DFT results

Calculations on Pd$_2$USi$_2$ (space group #139) (+2.4% biaxial strain in the (001) plane) with r2SCAN (remark: doubtful: the cell isn't fully relaxed) yield a calculated E$_g$ of 0.00 eV. As measured, unstrained Pd2USi2 (ThCr2Si2 type, I4/mmm) has a band gap of 0 eV (a metal, no gap).

Calculations on In$_4$HgP$_4$S (space group #160) with PET-OMat-S (machine-learned potential) yield a bulk modulus B of 56 GPa.

With PET-MAD-S 1.6 (machine-learned potential), we obtain for Sr2AuZn (space group P21/m) (+0.75% biaxial strain in the (001) plane) a cell volume per atom of 30.4 Å3/atom.

With PBEsol, we obtain for YGdO$_4$ (space group #8) a cell volume per atom of 12.9 Å3/atom.

With PBEsol+D3(BJ), we obtain for CCl$_3$F (space group #62) a cell volume per atom of 20.5 Å3/atom.

Calculations on NiAs-type TiTe with LDA+SOC yield a calculated E$_g$ of 0.00 eV.

Calculations on Hg$_4$Zn$_2$La$_3$ (space group #12) with SevenNet-0 (machine-learned potential) yield a bulk modulus B of 49 GPa.

With GAM, we obtain for Ti4Cu3 (space group I4/mmm) a D(E) averaged from about 0.2 eV below to about 0.2 eV above E$_F$ of 0.656 states/eV per atom.